First-principles data

(101)-oriented alpha-cristobalite SiO2 with a silanol number of 4.9 OH/nm2 (all single silanols), reaction O-H* + NbF5 → O-NbF4* + HF (first ligand exchange), A_cell = 1.63 nm²
functional: r²SCAN+rVV10
remark: so low a frequency is only rough
lower bound on the magnitude of the unstable-mode frequency at the transition state: 132 cm⁻¹

dimer-reconstructed Si(100)-(2×1) surface with each dimer atom capped by one H, etch step (*Si)2SiF2 + HF(g) + H2O(g) → (*Si)SiF3 + *SiH + H2O(g) (HF breaking the Si-Si back bond, with H2O as the proton's relay; once the site has reacted with 1 HF), 1.18 nm² slab cell
functional: r²SCAN+rVV10
ω_imag at the TS, lower bound on its absolute value: 201 cm⁻¹